Calculations on Li2La3CmSb2O12 (P1, no. 1) with r²SCAN yield a Sb–O nearest-neighbor distance of 1.98 Å, a Li–O nearest-neighbor distance of 2.10 Å, a Cm–O nearest-neighbor distance of 2.34 Å and a La–O nearest-neighbor distance of 2.40 Å.
Calculations on CaNi5Cu7 (Imm2) with r²SCAN yield a Ni–Ni nearest-neighbor distance of 2.35 Å, a Ni–Cu nearest-neighbor distance of 2.39 Å, a Cu–Cu nearest-neighbor distance of 2.42 Å and a Ca–Cu nearest-neighbor distance of 2.90 Å.
Calculations on Pd2NbTa (P4/mmm, no. 123) with r²SCAN yield a Pd–Pd nearest-neighbor distance of 2.80 Å and a Ta–Nb nearest-neighbor distance of 2.80 Å.
Calculations on Y4PdAl (F-43m) with r²SCAN yield an Y–Pd nearest-neighbor distance of 2.86 Å, an Al–Al nearest-neighbor distance of 3.01 Å and an Y–Al nearest-neighbor distance of 3.29 Å.
With r²SCAN, we obtain for Sc4GeTe2Se (P2/m, no. 10) a Sc–Ge nearest-neighbor distance of 2.67 Å, a Sc–Se nearest-neighbor distance of 2.75 Å and a Sc–Te nearest-neighbor distance of 2.94 Å.
With r²SCAN, we obtain for YBO3 (R-3c) a B–O nearest-neighbor distance of 1.38 Å and an Y–O nearest-neighbor distance of 2.28 Å.
With r²SCAN+rVV10, we obtain for PuCe3Na3S8 (R-3m, no. 166) a Pu–S nearest-neighbor distance of 2.75 Å, a Ce–S nearest-neighbor distance of 2.82 Å and a Na–S nearest-neighbor distance of 2.93 Å.
Calculations on Pt6Fe5W (Cmmm, no. 65) with r²SCAN yield a Fe–Pt nearest-neighbor distance of 2.70 Å and a W–Pt nearest-neighbor distance of 2.70 Å.